When Br4F2Mg3 (I4/mmm, No. 139) is calculated with PBEsol, the CBM effective mass is 0.38 mₑ.
When anti-NiAs-type niobium nitride is calculated with PBE, the density of states within about 0.2 eV of the Fermi energy is 0.302 states/eV per atom, the ⟨v_F⟩ is 4.411 10⁵ m/s and the energy relative to the WC-type phase is 153.5 meV atom⁻¹.
We ran SevenNet-l3i5 (machine-learned potential) on AlAs3B2 (P3m1, No. 156) and found that its average volume per atom is 16.4 Å³ per atom.
When BiClGa2 (P-6m2, No. 187) (using the Ga2SbCl cell parameters) is calculated with rev-vdW-DF2, the density of states within about 0.2 eV of the Fermi energy is 0.310 states/eV per atom.
When CsGeBrI2 (Cm) is calculated with WC, the reciprocal of the direction-averaged inverse hole effective mass is 0.106 mₑ.
When Na4TiCrO6 (C2/c) is calculated with PBE+U, the total magnetic moment per atom is 0.17 μB/atom.
We ran PBEsol on L12 Fe3Ni and found that its average volume per atom is 10.5 Å³ per atom.
When C2Ta2V (R-3m, No. 166) is calculated with PBEsol, the ΔH_f is -0.60 eV/atom.